First-principles data

1. diamond cubic silicon, substitutional scandium atom (ScSi), spin-polarized, total moment 0 μB at charge state +1 and 1 μB at charge state 0, not the lowest-energy structure but a metastable one at charge state +1: HISS (remark: from an extrapolated curve; such barriers missed their lab check, and real ones can be far lower) Marcus capture barrier (hole capture at charge 0) 0.04 eV
2. Si0.5Ge0.5(100)-(2×1), with one H on each dimer atom, etch step (*Ge)2Si(OH)2 + H2O(g) + H2O(g) → (*Ge)Si(OH)3 + *GeH + H2O(g) (H2O breaking the Si-Ge back bond, with a second H2O as the proton's relay; once the site has reacted with 1 H2O), at the Si that starts bonded to O at 1.64, O at 1.65, Ge at 2.38 and Ge at 2.39 Å, whose 2.38 Å bond breaks, 1.22 nm² cell: HSE06-D3(BJ)//r2SCAN+rVV10 with a ωB97M-V cluster correction (remark: not checked against measurements; one random arrangement of the alloy) co-adsorption energy of both molecules before reaction (negative if bound) -0.97 eV, reaction energy (from the separated reactants to the separated products) -0.78 eV, reaction energy (from the separated reactants to the adsorbed products, before desorption) -1.04 eV, desorption energy of the gaseous product 0.26 eV
3. wurtzite AlN alloyed with Ga and Lu at 16.7% and 16.7% of the cation sites, respectively, single-domain, fully relaxed Al₃₂Ga₈Lu₈N₄₈ supercell, one special quasi-random structure: HSE06 (remark: not checked against measurements) piezoelectric constant e33 1.71 C/m², piezoelectric constant e31 -0.62 C/m², piezoelectric constant e15 -0.32 C/m², piezoelectric constant e31,f of a clamped film -1.31 C/m²
4. gas-phase reaction SiMe2Cl2 + H2O → SiMeCl2(OH) + CH4: ωB97M-V//PBE0-D3(BJ) (remark: not checked against measurements; the barrier from the reactants' complex may be much higher) activation enthalpy at 298 K (one step, from separated reactants) 185.6 kJ/mol, Gibbs energy of activation at 298 K and 1 bar (one step, from separated reactants) 230 kJ/mol, Gibbs energy of activation at 500 K and 1 bar (one step, from separated reactants) 262 kJ/mol, Gibbs energy of activation at 700 K and 1 bar (one step, from separated reactants) 294 kJ/mol
5. gas-phase dissociative ionization e⁻ + NiCp(OH) → Ni(OH) + Cp⁺ + 2 e⁻: PBE0-D3(BJ)//ωB97X-D3(BJ) (remark: not checked against measurements) thermochemical threshold energy at 0 K 11.72 eV
6. aqueous cleavage of the Si-O bond of Si(OPO(OH)2)(OSiH3)2-OSiH3 (a cluster model of SiO2) by F⁻, 3 added explicit waters, c(etchant) = 1 mol/L, along the associative path: ωB97M-V/SMD//B3LYP-D4 (remark: this method missed its lab check) gas-phase electronic part of the Gibbs energy barrier at 25 °C -28.0 kJ/mol, continuum solvation part of the Gibbs energy barrier at 25 °C 60.8 kJ/mol, zero-point part of the Gibbs energy barrier at 25 °C -9.5 kJ/mol, thermal enthalpy part of the Gibbs energy barrier at 25 °C -1.3 kJ/mol, entropic (-TΔS) part of the Gibbs energy barrier at 25 °C 2.1 kJ/mol
7. the gas-phase reaction Mo(cyclo[CH2CHCHCHCHCHCH])(CO)2 + SiH3NHSiH3 → MoH(cyclo[CH2CHCHCHCHCHCH])(N(SiH3)2)(CO)2, second reactant: a molecular model of an imide bridge; surface modeled: silicon nitride: ωB97X-D3(BJ) activation entropy at 298 K and 1 bar (from separated reactants, singlet path) -204.0 J/(mol K), zero-point contribution to the activation enthalpy (from separated reactants, singlet path) -4.9 kJ/mol
8. NiSi (space group Pnma), Cr on Si's site: RPBE local magnetic moment of the Cr defect atom along the cell's 3.16 μB
9. (2×2)-O_hcp/Ru(0001) at θ_O = 0.25, S atom (in CH3O3S; bonded to 3 O and C) of reacted MeSO3H (split into CH3O3S (on Ru) and H (on O)), adsorbate coverage of 0.99 per nm²: PBEsol ΔSCF on r2SCAN+rVV10 geometries (remark: not checked against measurements; other products may be lower) core-level S 2p3/2 binding-energy shift (relative to S bonded to 3 O and C in gaseous MeSO3H, after adding the adsorbate-free surface's work function) -1.14 eV
10. gaseous RuO⁺, cation of: ruthenium monoxide: ωB97M-V//ωB97X-D3(BJ) (remark: a ground state's spin is unsure) ground-state spin multiplicity 2
11. Pca2_1 ZrO₂:(La,Y) with 6.25% La and 6.25% Y on the cation sublattice and 3.12% charge-compensating V_O on the O sublattice, zero external stress, one Zr₂₈La₂Y₂O₆₂ SQS supercell, one domain, index 1 for the long axis and 3 for the polar axis, pointing along P relative to fluorite: HSE06 (remark: not checked against measurements; the polar phase is strongly distorted) elastic constant C44 60 GPa, elastic constant C55 53 GPa, elastic constant C66 74 GPa
12. low-density amorphous InGaZnO₄ (5.24 g/cm³), Zn atom (bonded to 4 O; to 3 O without the defect; 2.74 Å from the defect) at interstitial H (charge +1; as a hydroxyl; nearest metals In at 2.6 Å, In at 2.7 Å, In at 2.7 Å, Zn at 2.7 Å and Zn at 3.6 Å): HSE06 on r2SCAN geometries (remark: such values missed their lab check; a learned potential made the glass) quadrupole coupling C_Q of ⁶⁷Zn 42.8 MHz